Simulation summary

Task: estimate the r²SCAN on r²SCAN+rVV10 geometries result for intact adsorbed AlCl3 on bare Rh(111) (coverage 1.01 per nm²) (remark: at best metastable, as a reacted form is lower).
Answer: surface work function in the presence of the adsorbate 5.65 eV

Q: What does r²SCAN on r²SCAN+rVV10 geometries give for reacted octafluorocyclobutane (split into C4F6 (on Ti) and 2 × F (on Ti)) on bare TiN(100) surface (surface concentration Γ = 0.86 nm⁻²) (remark: other products may be lower)?
A: The surface work function in the presence of the adsorbate is 3.36 eV.

Q: What does r²SCAN on r²SCAN+rVV10 geometries give for intact adsorbed PCl3 on adsorbate-free Cu(111) (surface concentration Γ = 1.14 nm⁻²) (remark: at best metastable, as a reacted form is lower)?
A: The surface work function in the presence of the adsorbate is 4.63 eV.

Q: What does r²SCAN on r²SCAN+rVV10 geometries give for reacted tricarbonyl(1,3-cyclohexadiene)ruthenium (split into C8H8O2Ru (on Mo and O) and CO (on Mo)) on 0.5 ML O(3-fold hollow)/Mo(110)-(2×1) (surface concentration Γ = 0.89 nm⁻²) (remark: other products may be lower)?
A: The surface work function in the presence of the adsorbate is 4.71 eV.

Q: What does r²SCAN on r²SCAN+rVV10 geometries give for reacted AlMeCl2 (split into AlCl2 (on Ni and Si) and CH3 (on Si)) on clean (010)-oriented NiSi surface (Pnma convention, b shorter than a and c) (surface concentration Γ = 0.89 nm⁻²) (remark: the thin slab distorts; the surface is metastable, as it has a lower form; other products may be lower)?
A: The surface work function in the presence of the adsorbate is 5.30 eV.

Q: What does r²SCAN on r²SCAN+rVV10 geometries give for reacted SiF4 (split into F3Si (on Ru) and F (on Al and Ru)) on bare RuAl(110) (coverage 1.00 per nm²) (remark: other products may be lower)?
A: The surface work function in the presence of the adsorbate is 5.65 eV.

Q: What does r²SCAN on r²SCAN+rVV10 geometries give for intact adsorbed Sn(NMe2)4 on adsorbate-free Ir(111) (surface concentration Γ = 0.98 nm⁻²) (remark: partly dissociated, with a bond stretched by over 18%; at best metastable, as a reacted form is lower)?
A: The surface work function in the presence of the adsorbate is 4.24 eV.

Q: What does r²SCAN on r²SCAN+rVV10 geometries give for intact adsorbed H2O on adsorbate-free Ru(0001) (surface concentration Γ = 0.99 nm⁻²)?
A: The surface work function in the presence of the adsorbate is 4.53 eV.

Q: What does r²SCAN on r²SCAN+rVV10 geometries give for intact adsorbed N2H4 on bare NiAl(110) surface (surface concentration Γ = 1.08 nm⁻²)?
A: The surface work function in the presence of the adsorbate is 4.30 eV.

Q: What does r²SCAN on r²SCAN+rVV10 geometries give for adsorbed atomic F on bare W(110) (coverage 0.88 per nm²)?
A: The surface work function in the presence of the adsorbate is 4.94 eV.

Task: estimate the r²SCAN on r²SCAN+rVV10 geometries result for intact adsorbed MoO2Cl2 on bare TiSi2 (001) substrate (C54 phase) (surface concentration Γ = 0.64 nm⁻²) (remark: the thin slab distorts; the surface is metastable, as it has a lower form; partly dissociated, with a bond stretched by over 18%; at best metastable, as a reacted form is lower).
Answer: surface work function in the presence of the adsorbate 4.26 eV